HISS gives Ga1 Pd1 Zr1 in Cm a density of states within about 0.4 eV of the Fermi energy of 0.429 states/eV per atom.
r2SCAN+rVV10 gives Al1 Co6 In2 Sc3 in C2/m a density of states within about 0.4 eV of the Fermi energy of 0.408 states/eV per atom.
PBEsol predicts that ordered Ta$_{0.5}$Nb$_{2.5}$Si in P$\bar{4}$m2 has a density of states within about 0.4 eV of the Fermi energy of 1.050 states/eV per atom, a highest phonon frequency at q = 0 for the cell used in the calculation of 271.2 cm^-1 and a mixing enthalpy with respect to Pm$\bar{3}$n Nb$_3$Si and Pm$\bar{3}$n Ta$_3$Si of 0.319 meV atom⁻¹.
r²SCAN gives ordered In$_{0.5}$Ga$_{0.5}$S in I4/mcm a density of states within about 0.4 eV of the Fermi energy of 0.087 states/eV per atom.
r²SCAN gives As3 S1 Sc2 Y2 in Cmmm a density of states within about 0.4 eV of the Fermi energy of 0.262 states/eV per atom, a highest phonon frequency at q = 0 for the cell used in the calculation of 307.4 cm^-1 and a mixing enthalpy with respect to Cmmm Sc$_4$As$_3$S and Cmmm Y$_4$As$_3$S of 53.91 meV atom⁻¹.
LDA predicts that Mo3 Pt1 Se8 in R$\bar{3}$ has a density of states within about 0.4 eV of the Fermi energy of 0.732 states/eV per atom, a spin polarization near E$_F$ of -10.44 % and a largest local magnetic moment (spin contribution) of 0.927 μB.
HSE06 predicts that Ag1 Au1 Pd2 in P2/m has a density of states within about 0.4 eV of the Fermi energy of 0.396 states/eV per atom and a highest phonon frequency at q = 0 for the cell used in the calculation of 196.0 cm^-1.
optB86b-vdW predicts that TaTiW8 in P-1 has a density of states within about 0.4 eV of the Fermi energy of 0.508 states/eV per atom.